DFT results

crystal, symmetry, functional, result
Hf8C3N4, "C2/m, monoclinic", r²SCAN, position of the lowest plasmon resonance 19.26 eV
MgZn2-type KAg2, -, r²SCAN, position of the lowest plasmon resonance 3.99 eV; width of the transparent region above the plasmon frequency 0.00 eV
A15 Mo3Ge, -, r²SCAN, position of the lowest plasmon resonance 21.93 eV
Pt2Al3 intermetallic, "P-3m1, trigonal", r²SCAN, position of the lowest plasmon resonance 18.70 eV; hyperbolic bandwidth 0.00 eV
In5Bi3, I4/mcm, r2SCAN+rVV10, position of the lowest plasmon resonance 11.97 eV
AgAl intermetallic, "Pmmn, orthorhombic", r²SCAN, position of the lowest plasmon resonance 13.40 eV
YRu2Ga2B, P4/mmm, r²SCAN, position of the lowest plasmon resonance 15.84 eV; hyperbolic bandwidth 0.00 eV
TiW, I4/mmm, r²SCAN, position of the lowest plasmon resonance 15.05 eV
Ti6C2O, "P42/mnm, tetragonal", r²SCAN, position of the lowest plasmon resonance 15.27 eV; hyperbolic bandwidth 0.00 eV
hafnium nickel arsenide (HfNi4As2), "P42/mnm, tetragonal", r²SCAN, position of the lowest plasmon resonance 19.30 eV; hyperbolic bandwidth 0.00 eV
dysprosium palladium silicide (DyPd2Si2), "I4/mmm, tetragonal", r²SCAN, position of the lowest plasmon resonance 15.30 eV
ZrNiIr intermetallic, "P63/mmc, hexagonal", r²SCAN, position of the lowest plasmon resonance 8.34 eV; hyperbolic bandwidth 0.00 eV
Y2IrCu intermetallic, "P21/m, monoclinic", r²SCAN, position of the lowest plasmon resonance 12.66 eV; hyperbolic bandwidth 0.00 eV
copper silicide (Cu8Si), "I4/mmm, tetragonal", r²SCAN, position of the lowest plasmon resonance 12.51 eV
Hf2N, Pnnm, r²SCAN, position of the lowest plasmon resonance 17.37 eV; hyperbolic bandwidth 0.00 eV
Ir5Ga4Al, P4/mmm, r²SCAN, position of the lowest plasmon resonance 20.21 eV; hyperbolic bandwidth 0.00 eV